Within vdW-DF-cx, Ir6Cu3MgZn2 [Cmm2] (remark: doubtful: it includes the strain energy of another functional's geometry) is found to have an excess enthalpy over a mechanical mixture of P4mm Ir2CuZn and P4mm Ir2CuMg of -6.909 meV/atom.